Calculated properties

Calculations on Sr substituting for Ba in BaLa2O4 in Fd-3m (1 in 4) with HSE06 hybrid DFT (remark: doubtful: it includes the strain energy of another functional's geometry) yield a substitution energy of 0.04 eV.